Zr2Pd2InSb in I-42d was studied in DFT (PBEsol) (remark: doubtful), where its m_h* (harmonic average over directions) equals 0.701 m_e. CsPdBr3 in C2/m, #12 was studied in rev-vdW-DF2, where its m_h* (harmonic average over directions) equals 2.340 m_e. ZnCoTe2O6 in P2_1/c, #14 was studied in r2SCAN meta-GGA, where its m_h* (harmonic average over directions) equals 5.090 m_e, its arithmetic mean of the Voigt and Reuss shear moduli equals 49.94 GPa, its Young's modulus (Voigt–Reuss–Hill average) equals 127.2 GPa, its largest atomic spin magnetic moment equals 2.623 μ_B, its energy relative to the composition-weighted average of CoTeO3 and ZnTeO3 in their Pnma forms equals 0.040 meV/atom and its Poisson's ratio (Voigt–Reuss–Hill average) equals 0.273. BeZn3SeTe3 in Cm, #8 was studied in SG4, where its m_h* (harmonic average over directions) equals 0.294 m_e.